Simulation summary

[DD-RSH-CAM] alpha-quartz GeO2 (space group P3121), interstitial Ta (remark: a lower state may be missing; spin-orbit coupling matters here, and is left out; less sure for a partly filled d or f shell; the host's gap may be too wide; this method missed its lab check): (3+/+) charge transition level above the VBM = 5.05 eV, (3+/+) charge transition level below the CBM = 3.62 eV
[harmonic transition-state theory on optB88-vdW//rev-vdW-DF2] the reaction PF2O* → PF2* + O* on Rh(211) (remark: the same calculation in rev-vdW-DF2 missed its lab check on barriers): log10 of the rate constant of the forward reaction in s⁻¹ at 200 °C = 2.9, log10 of the rate constant of the forward reaction in s⁻¹ at 300 °C = 4.6, log10 of the rate constant of the forward reaction in s⁻¹ at 400 °C = 5.8, common logarithm of the rate constant of the back reaction in s⁻¹ per site, at 300 °C and unit coverages = 7.1
[ωB97M-V//ωB97X-D3(BJ)] gas-phase EI fragmentation pathway GaH3(CO) + e⁻ → GaH2(CO) + H⁺ + 2e⁻ (remark: not checked against measurements): thermodynamic threshold (T = 0 K) = 16.72 eV
[LAK on r²SCAN geometries] amorphous InGaZnO4, Zn atom (bonded to 4 O; 3.81 Å from the defect) at an O vacancy (charge 0; the missing O was bonded to 3 In; nearest metals In at 1.7 Å, In at 1.8 Å, In at 2.1 Å, Zn at 3.1 Å and In at 3.2 Å) (remark: such values missed their lab check; a learned potential made the glass): QCC C_Q for Zn-67 = 22.5 MHz
[DFT (LDA)] w-AlN:B with B at 2.08% of cation sites, fully relaxed, single Al47BN48 SQS, single domain (remark: not checked against measurements): piezoelectric coefficient e33 = 1.64 C m⁻², piezoelectric coefficient e31 = -0.66 C m⁻², piezoelectric coefficient e15 = -0.35 C m⁻², e31,f piezoelectric coefficient of a substrate-clamped film = -1.15 C m⁻²
[rev-vdW-DF2] the reaction CCCHCC* → CHCC* + C2* on Al-terminated θ-CuAl2(001): transition-state C–C bond length for the bond being broken = 2.37 Å, absolute value of the transition-state imaginary frequency, frozen slab = 144 cm^-1, q_ads(TS), net Bader charge = -4.05 e, E_ZPE(TS) − E_ZPE(IS) = -0.05 eV
[r²SCAN + harmonic transition-state theory] cubic CoAl intermetallic (space group Pm-3m, #221), B hopping between interstitial positions (remark: not checked against measurements; run without spin, though r2SCAN would give the crystal moments; most of the impurity would be trapped at vacancies, so a measured diffusivity would be lower): log10 of the diffusion coefficient in m²/s at 100 °C = -17.7, log10 of the diffusion coefficient in m²/s at 400 °C = -12.6, log10 of the diffusion coefficient in m²/s at 800 °C = -10.3, diffusion Ea (local Arrhenius slope, 400 °C) = 0.84 eV, log₁₀ of the diffusivity prefactor in m²/s at 400 °C = -6.3
[hybrid DFT (HSE06)] defect complex of an oxygen vacancy and an added sulfur atom near the a-SiO2/a-InGaZnO4 heterointerface, at a depth of 1.3 Å in amorphous InGaZnO4 from interface 1 (remark: one site in one model): total spin moment in charge state +2 = 0.00 Bohr magnetons, length of the shortest bond formed by the S atom, with O, charge state +2 = 1.716 Å, IAO charge of the S atom, charge state +2 = 0.10 e
[DFT (r2SCAN)] cubic Cu (space group Fm-3m, #225), decohesion at a (111) layer of iridium atoms substituting for copper, 4.52 Ir atoms/nm² (1 per 4 primitive surface cells), charge-neutral supercell, cleaved between atomic layers 2.06 Å apart (remark: not checked against measurements): change in the work of rigid separation from the pure host value, per iridium atom = 0.30 eV, ideal cleavage strength (rigid separation) = 24.9 GPa, relative change in peak traction with respect to the pure crystal = 11.9 %
[ωB97M-V//ωB97X-D3(BJ)] gas-phase dissociation GeMe2(tBu) → GeMe(tBu) + CH3 (remark: not checked against measurements): bond dissociation energy D_0 = 2.09 eV
[ωB97X-D3(BJ)] gaseous Ir(EtCp)(C2H4)⁻, doublet, anion of: (ethylcyclopentadienyl)(ethylene)iridium: ZPE = 5.218 eV
[transition-state theory on rev-vdW-DF2//r²SCAN+rVV10] methylated a-SiO2 slab modeling SiOCH, bearing 2.8 Si-CH3 groups and 1.4 OH groups per nm², RuO4 adsorbed on a full inhibitor layer of methanesulfonic acid (bound by MeSO3H + OH* → CH3SO3* + H2O; 0.7 per nm²), 1.45 nm² periodic slab model (remark: not checked against measurements; one patch of a glass that a learned potential made; the slab may have a lower form; with estimated vibrations): activation energy for molecular desorption from the Arrhenius equation at 250 °C = 0.29 eV, common logarithm of k_des in s⁻¹ for the molecularly adsorbed species leaving intact at 150 °C = 11.9, common logarithm of k_des in s⁻¹ for the molecularly adsorbed species leaving intact at 250 °C = 12.6, common logarithm of k_des in s⁻¹ for the molecularly adsorbed species leaving intact at 350 °C = 13.0
[transition-state theory on rev-vdW-DF2//r²SCAN+rVV10] Ru(0001) slab carrying a complete H adlayer in the fcc hollows, reaction MoO2Cl2 → MoOCl2* + O*, at a gas pressure of 10 Pa, in a 1.01 nm² simulation cell (remark: this method missed its lab check on sticking probabilities; another reaction may be faster): log10 of the surface reaction rate constant relative to the adsorbed state, k in s⁻¹, T = 250 °C = 1.5
[DD-PBE0] O-vacancy defect in an a-In-Zn-O film composition of In:Zn = 1:2 (atomic), structure 7, 156 atoms per cell, EF = EC, μ = ½E(O2) (remark: a learned potential made the glass; not checked against measurements; the highest saddle's energy is only estimated): formation plus migration energy for long-range diffusion, from the lowest-energy site, charge state +2 = 3.21 eV
[r²SCAN+rVV10//rev-vdW-DF2] acac adsorbed on Si-terminated NiSi2(111), acac: acetylacetonate (remark: the same calculation in rev-vdW-DF2 missed its lab check): formation energy w.r.t. CH4(g) + H2O(g) + H2(g) = 4.54 eV
[PBEsol on HSE06 geometries] monoclinic HfO2 (space group P2_1/c, #14), Ru dopant on a Hf site (Ru_{Hf}), charge +2, spin 1, about C1 symmetry, nucleus: Ru with 7 O at 1.85 to 2.13 Å, part of the defect and with the most spin (remark: transition-metal guests' couplings missed their lab check; the orbital term is left out, and may be large): isotropic hyperfine coupling constant a_iso for ruthenium-101 = 40.6 MHz, b(¹⁰¹Ru) [A∥ = a + 2b] = -8.14 MHz